Computed values

We ran r2SCAN+rVV10 on the reaction Na-O + H2O → Na-OH + H-O of one molecule with one Na-O bond in amorphous phase of Na2Si2O5 (at one 2.2 Å bond picked for a low transition state and for a low product, with the attacked Na bonded to 3 O, and the leaving O to 1 Si and 2 Na at angles of 87° and 145° to the bond, in the product) (remark: a learned potential made the glass; other bonds change too; the product is barely a minimum) and found that its Bader charge on Na at the site of attack is 0.88 e, its QTAIM charge of the leaving O atom is -1.49 e, its net atomic charge of the molecule's O from Bader analysis is -1.43 e and its Bader effective charge of the H atom that undergoes transfer is 0.65 e.